DFT results

1. monoclinic Na3CeV2Se6 (C2/m): r²SCAN computed band gap 0.00 eV
2. orthorhombic TlCdMoF7 (Cmcm): r²SCAN+U energy of formation -2.56 eV per atom
3. hexagonal GdAl3C3 (P63/mmc): r²SCAN computed band gap 0.00 eV
4. tetragonal HfZnGa2 (P4/mmm): r²SCAN energy of formation -0.42 eV per atom
5. tetragonal Sr2RuRh3Si4 (P-4m2): r²SCAN interband ε2 (3 eV) 13, interband ε2 (5 eV) 5.8
6. orthorhombic Sr4BiS2 (Cmcm): r²SCAN+rVV10 nearest neighbours (Sr–S) 2.92 Å, nearest neighbours (Sr–Bi) 3.34 Å
7. rhombohedral EuSc(BO3)2 (R-3): r²SCAN electrons per atom (filled shells, B 2p) 1.0, band centre from the valence band top (filled shells, B 2p) -4.62 eV, electrons per atom (filled shells, O 2p) 4.9, band centre from the valence band top (filled shells, O 2p) -2.92 eV
8. tetragonal ordered Na2Se0.5S0.5 (I41/amd): r²SCAN+rVV10 electron density of states mass 0.28 m_e, effective density of conduction states at 300 K 3.8e+18 per cm³, distance to the next conduction band 1.05 eV, hole mass 3.2 m_e, hole density of states mass 8.7 m_e, effective density of valence states at 300 K 6.5e+20 per cm³
9. monoclinic Na3Li2SbO5 (C2/m): r²SCAN field gradient Vzz (Li) 0.121 ×10²¹ V/m², field gradient's asymmetry (Li) 0.09, quadrupole coupling size (Li) 0.117 MHz, highest NQR line (Li) 0.059 MHz, field gradient Vzz (Sb) 23.1 ×10²¹ V/m², field gradient's asymmetry (Sb) 0.07
10. monoclinic SrRuO3 (Cm): HSE06 computed least direct gap 1.28 eV
11. orthorhombic KPbPaS4 (Imma): HSE06 computed least direct gap 2.63 eV, computed band gap with spin-orbit coupling 2.36 eV, computed least direct gap with spin-orbit coupling 2.39 eV
12. hexagonal RaPtO3 (P63mc): HSE06 computed least direct gap 3.76 eV, computed band gap with spin-orbit coupling 3.53 eV, computed least direct gap with spin-orbit coupling 3.59 eV
13. orthorhombic La2Pd4In3 (Cmce): r²SCAN resistivity times mean free path along worst axis 25.7 ×10⁻¹⁶ Ω m²
14. ZrPd8 (I4/mmm): r²SCAN shear modulus 58.1 GPa, Young's modulus 158 GPa, Poisson ratio 0.36, density 11.3 g/cm³, hydrostatic bulk modulus 182 GPa, universal anisotropy index 1.5
15. Ca2Ni4RhAs3 (P-4m2): r²SCAN states at the Fermi level 0.74 per eV per atom
16. monoclinic Cs2Rb3KF6 (C2/m): r²SCAN energy of formation -2.86 eV per atom
17. tetragonal LaAu2AlGe (P4/nmm): r²SCAN states at the Fermi level 0.34 per eV per atom
18. C22H30N12NiO8 (P-1): r²SCAN+rVV10 shifted to the HSE06 gap refractive index at long wavelengths 1.70, electronic permittivity 2.90, refractive index at 589 nm 1.73, birefringence at long wavelengths 0.203, birefringence at 589 nm 0.216, Abbe number 32
19. tetragonal V3MnAl2 (P4mm): r²SCAN Curie temperature 1610 K, mean field temperature 3100 K, Curie Weiss temperature -2330 K, magnon bandwidth 847 meV
20. orthorhombic La2Pd2Au (Cmmm): r²SCAN computed band gap 0.00 eV
21. monoclinic U2Re2C3 (C2/m): r²SCAN computed band gap with spin-orbit coupling 0.00 eV
22. orthorhombic Sc4RuGa3 (Pmm2): r²SCAN permittivity at 633 nm (ε1) -2.8, permittivity at 633 nm (ε2) 18
23. monoclinic C19H13BrO2 (P21): r²SCAN+rVV10 volume 10.1 Å³ per atom
24. Ba12Pt5Ag (C2/m): r²SCAN+rVV10 states at the Fermi level per eV per atom of its element (Ba 5d) 0.55, states at the Fermi level per eV per atom of its element (Pt 5d) 0.036, states at the Fermi level per eV per atom of its element (Ag 4d) 0.010